Task: estimate the DFT-r2SCAN result for Ba$_{7}$Ti$_{2}$Nb$_{4}$O$_{21}$ (R$\bar{3}$m).
Answer: optical permittivity ε$_{opt}$ 4.74, ε$_{0}$ − ε$_{∞}$ 45.0, real part of the refractive index 2.18, optical birefringence 0.138, reflectivity below the band gap 0.137 and electronic polarisability 63.2 Å³ per formula unit

Q: What does DFT-HSE06 give for K$_{3}$Pt$_{2}$O$_{4}$ (Cmcm)?
A: The optical permittivity ε$_{opt}$ is 9.13, the real part of the refractive index is 3.02, the optical birefringence is 2.883, the reflectivity below the band gap is 0.253 and the electronic polarisability is 28.2 Å³ per formula unit.

Q: What does DFT-HSE06 give for Cs$_{3}$PO$_{4}$ (Pnma)?
A: The optical permittivity ε$_{opt}$ is 2.61, the real part of the refractive index is 1.62, the optical birefringence is 0.009, the reflectivity below the band gap is 0.056 and the electronic polarisability is 14.8 Å³ per formula unit.

Task: estimate the DFT-r2SCAN result for LaSiBO$_{5}$ (P3$_{1}$21) (remark: has imaginary modes).
Answer: optical permittivity ε$_{opt}$ 3.29, real part of the refractive index 1.81, optical birefringence 0.009, reflectivity below the band gap 0.084, electronic polarisability 9.48 Å³ per formula unit and wavenumber of the highest-lying longitudinal polar phonon 1132 cm^-1

Task: estimate the DFT-r2SCAN result for YAg$_{3}$P$_{2}$S$_{8}$ (C2/c).
Answer: optical permittivity ε$_{opt}$ 5.65, ε$_{0}$ − ε$_{∞}$ 4.36, real part of the refractive index 2.38, optical birefringence 0.159, reflectivity below the band gap 0.166 and electronic polarisability 45.3 Å³ per formula unit

Q: What does DFT-r2SCAN give for AgCuGa$_{2}$Se$_{4}$ (I$\bar{4}$)?
A: The optical permittivity ε$_{opt}$ is 8.94, the ε$_{0}$ − ε$_{∞}$ is 2.61, the real part of the refractive index is 2.99, the optical birefringence is 0.006, the reflectivity below the band gap is 0.249 and the electronic polarisability is 32.3 Å³ per formula unit.

Q: What does DFT-HSE06 give for HoCrO$_{3}$ (Pnma)?
A: The optical permittivity ε$_{opt}$ is 4.60, the real part of the refractive index is 2.15, the optical birefringence is 0.037, the reflectivity below the band gap is 0.133 and the electronic polarisability is 7.05 Å³ per formula unit.

Q: What does DFT-HSE06 give for CrGe$_{2}$F$_{6}$ (C2/c)?
A: The optical permittivity ε$_{opt}$ is 2.51, the real part of the refractive index is 1.58, the optical birefringence is 0.052, the reflectivity below the band gap is 0.051 and the electronic polarisability is 11.8 Å³ per formula unit.

Q: What does DFT-HSE06 give for ThP2S6 (P42/m)?
A: The optical permittivity ε$_{opt}$ is 4.69, the real part of the refractive index is 2.17, the optical birefringence is 0.243, the reflectivity below the band gap is 0.136 and the electronic polarisability is 31.0 Å³ per formula unit.

Q: What does DFT-HSE06 give for SrYAl$_{3}$O$_{7}$ (Cmm2)?
A: The optical permittivity ε$_{opt}$ is 2.95, the real part of the refractive index is 1.72, the optical birefringence is 0.026, the reflectivity below the band gap is 0.070 and the electronic polarisability is 14.6 Å³ per formula unit.

Task: estimate the DFT-HSE06 result for CuCoTeO$_{6}$ (Pc).
Answer: optical permittivity ε$_{opt}$ 6.96, real part of the refractive index 2.64, optical birefringence 0.232, reflectivity below the band gap 0.203 and electronic polarisability 14.3 Å³ per formula unit

Q: What does r2SCAN+rVV10 and HSE06 give for MnC6O2N6H8 (C2/m) (remark: has imaginary modes)?
A: The optical permittivity ε$_{opt}$ is 2.53, the real part of the refractive index is 1.59, the optical birefringence is 0.320, the reflectivity below the band gap is 0.052, the electronic polarisability is 20.3 Å³ per formula unit and the wavenumber of the highest-lying longitudinal polar phonon is 3434 cm^-1.

Task: estimate the DFT-HSE06 result for Ba$_{3}$TiO$_{5}$ (I4/mcm).
Answer: optical permittivity ε$_{opt}$ 3.68, real part of the refractive index 1.92, optical birefringence 0.019, reflectivity below the band gap 0.099 and electronic polarisability 17.9 Å³ per formula unit

Q: What does DFT-r2SCAN give for Y$_{2}$Zr$_{2}$O$_{7}$ pyrochlore?
A: The optical permittivity ε$_{opt}$ is 4.37, the ε$_{0}$ − ε$_{∞}$ is 35.9, the real part of the refractive index is 2.09, the optical birefringence is 0.000, the reflectivity below the band gap is 0.124 and the electronic polarisability is 18.2 Å³ per formula unit.

Q: What does r2SCAN+rVV10 and HSE06 give for Cs$_{2}$CoS$_{2}$ (Ibam)?
A: The optical permittivity ε$_{opt}$ is 4.01, the ε$_{0}$ − ε$_{∞}$ is 3.55, the real part of the refractive index is 2.00, the optical birefringence is 0.223, the reflectivity below the band gap is 0.111 and the electronic polarisability is 18.3 Å³ per formula unit.

Q: What does DFT-HSE06 give for Sr$_{5}$B$_{4}$TeO$_{14}$ (P4/mnc)?
A: The optical permittivity ε$_{opt}$ is 2.98, the real part of the refractive index is 1.73, the optical birefringence is 0.032, the reflectivity below the band gap is 0.071 and the electronic polarisability is 28.7 Å³ per formula unit.

Task: estimate the DFT-HSE06 result for NH$_{4}$In(C$_{2}$O$_{4}$)$_{2}$·2H$_{2}$O (P6$_{2}$22).
Answer: optical permittivity ε$_{opt}$ 2.25, real part of the refractive index 1.50, optical birefringence 0.039, reflectivity below the band gap 0.040 and electronic polarisability 18.5 Å³ per formula unit

Task: estimate the r2SCAN and HSE06 result for CaTcO$_{3}$ (Pnma).
Answer: optical permittivity ε$_{opt}$ 5.97, ε$_{0}$ − ε$_{∞}$ 14.7, real part of the refractive index 2.44, optical birefringence 0.041, reflectivity below the band gap 0.176 and electronic polarisability 8.62 Å³ per formula unit

Task: estimate the DFT-HSE06 result for double perovskite NiMnIn$_{2}$O$_{6}$.
Answer: optical permittivity ε$_{opt}$ 5.72, real part of the refractive index 2.39, optical birefringence 0.057, reflectivity below the band gap 0.168 and electronic polarisability 15.2 Å³ per formula unit

Q: What does DFT-HSE06 give for GaAlSe3 (Cmc21)?
A: The optical permittivity ε$_{opt}$ is 6.66, the real part of the refractive index is 2.58, the optical birefringence is 0.418, the reflectivity below the band gap is 0.195 and the electronic polarisability is 17.8 Å³ per formula unit.

Q: What does DFT-r2SCAN give for K2NiF4-type Ca$_{2}$GeO$_{4}$?
A: The optical permittivity ε$_{opt}$ is 3.68, the ε$_{0}$ − ε$_{∞}$ is 17.2, the real part of the refractive index is 1.92, the optical birefringence is 0.019, the reflectivity below the band gap is 0.099 and the electronic polarisability is 9.16 Å³ per formula unit.

Q: What does r2SCAN+U and HSE06 give for NaLaNiWO$_{6}$ (P2$_{1}$/m) (remark: has imaginary modes)?
A: The optical permittivity ε$_{opt}$ is 4.37, the real part of the refractive index is 2.09, the optical birefringence is 0.073, the reflectivity below the band gap is 0.125, the electronic polarisability is 15.1 Å³ per formula unit and the wavenumber of the highest-lying longitudinal polar phonon is 905 cm^-1.

Task: estimate the DFT-r2SCAN result for KNaPrTaO5 (P4/nmm).
Answer: optical permittivity ε$_{opt}$ 3.27, ε$_{0}$ − ε$_{∞}$ 8.93, real part of the refractive index 1.81, optical birefringence 0.053, reflectivity below the band gap 0.083 and electronic polarisability 14.1 Å³ per formula unit

Task: estimate the DFT-HSE06 result for MgZnTe$_{2}$ (P3m1).
Answer: optical permittivity ε$_{opt}$ 6.08, real part of the refractive index 2.47, optical birefringence 0.018, reflectivity below the band gap 0.179 and electronic polarisability 18.5 Å³ per formula unit